Simulation summary

- LiPt₇ (Fm3̄m, #225), Ni at the Pt position (next to 2 Li and 10 Pt), 1 in 28: PET-OMat-S (machine-learned potential) ΔE_sub 0.10 eV
- Cu3N (Pm-3m), C substituting for N, 1 in 8: PBE (remark: doubtful: it includes the strain energy of another functional's geometry) ΔE_sub 1.29 eV
- Ta3B4 (Immm), Zr substituting for Ta (12-fold site), 1 in 15: PET-OMat-S (machine-learned potential) ΔE_sub -0.85 eV
- α-quartz germanium dioxide (P3₁21, #152), F at the O position, 1 in 18: PBE+D3 (remark: doubtful: it includes the strain energy of another functional's geometry) ΔE_sub 0.93 eV